Computed values

Crystal & Space group & Case & Functional & Remark & Result \\
\hline
reaction ZrCpCl3* → ZrCpCl2* + Cl* on Al-terminated D023-ZrAl3(110) & - & - & rev-vdW-DF2 & this method missed its lab check & activation barrier relative to the adsorbed reactant 0.10 eV; transition-state energy relative to the gas-phase reactant -1.54 eV \\
amorphous oxide with a metal composition of In:Ga:Zn = 5:1:6 & - & O atom (bonded to 2 In and 2 Zn; 3.71 Å from the defect) at an O vacancy (charge 0; the missing O was bonded to 2 In and 1 Ga; nearest metals In at 1.6 Å, Ga at 1.7 Å, In at 2.4 Å, Zn at 3.3 Å and In at 3.6 Å) & DFT-r2SCAN & such values missed their lab check; a learned potential made the glass; it may ionize in a larger cell & ¹⁷O QCC (C_Q) 4.53 MHz; η (EFG) 0.34 \\
wurtzite GaN & P63mc, no. 186 & indium–beryllium complex (In_Ga–Be_i), charge +2, Cs symmetry, local vibrational mode: the 3rd highest of 5, in a phonon gap & PBEsol at r2SCAN's lattice & its lab check passed, but had no case like this & harmonic frequency 472 cm⁻¹ \\
amorphous Ga2O3 & - & O atom (bonded to 3 Ga; 3.88 Å from the defect) at an O vacancy (charge +2; the missing O was bonded to 3 Ga; nearest metals Ga at 1.8 Å, Ga at 2.1 Å, Ga at 2.4 Å, Ga at 2.8 Å and Ga at 3.3 Å) & DFT-r2SCAN & such values missed their lab check; a learned potential made the glass; the structure isn't a minimum in HSE06; includes a lasting rearrangement of the glass & ¹⁷O QCC (C_Q) 5.04 MHz; η (EFG) 0.86 \\